{"formula": "F6 K3 Zn1", "sg": "I4/m, tetragonal", "case": "K-site Sr (Sr_K) (8-fold site), 1 out of 9", "xc": "r²SCAN", "unit-cell edge length a [angstrom]": 6.020, "c-axis lattice parameter [angstrom]": 8.894, "average nearest-neighbor distance at the 8-coordinate dopant site [angstrom]": 2.722, "per-atom volume change ΔV/V_0 [%]": -0.403}
{"formula": "ordered CsSnCl2.5I0.5", "sg": "Amm2, orthorhombic", "case": "Cl-site Te (Te_Cl) (site 1 of 3), 1 out of 20", "xc": "r²SCAN", "unit-cell edge length a [angstrom]": 5.575, "unit-cell edge length b [angstrom]": 11.81, "c-axis lattice parameter [angstrom]": 11.40, "average nearest-neighbor distance at the 2-coordinate dopant site [angstrom]": 2.871, "per-atom volume change ΔV/V_0 [%]": -0.884}